W₃NbGeSi₇ (P4mm) by vdW-DF3-opt2 => formation energy -0.33 eV/atom
BaPdSiGe2 (Fmm2) by DFT-PBEsol => density of states within about 0.4 eV of the Fermi level 0.349 states/eV per atom
Ba₂CuO₃ (Immm) by DFT-HSE06 => volume 17.0 Å³/atom
In₄PAs₂Sb (P4̄2m) by GFN1-xTB (tight binding) => volume 29.2 Å³/atom
KLaS2 (R-3m), -1.5% uniaxial strain along [1-100] by PET-OMat-S (machine-learned potential) => energy relative to the unstrained cell 1.352 meV/atom, uniaxial stress, positive in tension -0.964 GPa
Mg₂LiNi (P4/mmm) by DFT-PBEsol => elastic constant C33 71.61 GPa, elastic constant C44 45.66 GPa, Drude plasma energy (mean over directions) 5.671 eV, Drude plasma energy (in the basal plane) 6.008 eV, Drude plasma energy (along c) 4.929 eV, resistivity times mean free path, ρλ (mean over directions) 9.664 10⁻¹⁶ Ω m²
TlHfS₂Cl (P2₁/m), +3% axial strain in the [010] direction by DFT-r2SCAN => volume 27.0 Å³/atom
ZnPtSn (F4̄3m) by PET-MAD-S 1.6 (machine-learned potential) => longitudinal speed of sound in a polycrystal 3.311 km/s, transverse speed of sound in a polycrystal 1.084 km/s, elastic Debye temperature 136.3 K
Mg₂BiSbO₆ (R3̄) by DFT-PBEsol => volume 12.7 Å³/atom
NiPdSi4 (P4/mmm) by DFT (LDA) (remark: doubtful: the cell and its end members may not have kept one structure) => energy of mixing from NiSi2 and PdSi2 in the Fm-3m structure 14.84 meV/atom
PtAlSi (F4̄3m) by r2SCAN+rVV10 => volume 16.1 Å³/atom
InGa₅B₂Sb₈ (R3m) by DFT-r2SCAN (remark: without LO-TO splitting) => highest zone-center phonon 548 cm-1
barium nickelate (BaNiO₃) (P6₃mc), uniaxially strained by +3% along [112̄0], zero transverse strain by DFT-PBEsol (remark: without LO-TO splitting) => highest zone-center phonon 634 cm-1
VAg (P4/nmm), on the lattice of TiAg by vdW-DF (remark: doubtful) => mean Fermi velocity 2.874 10⁵ m/s
tantalum phosphide (TaP) (I4₁md), (001) plane strained biaxially by -0.8% by MACE-MPA-0 (machine-learned potential) => lowest optical phonon at the zone centre (negative if imaginary) 106.6 cm⁻¹
In₃TiRh₄ (P4/mmm) by BEEF-vdW => density of states within about 0.2 eV of the Fermi level 0.516 states/eV per atom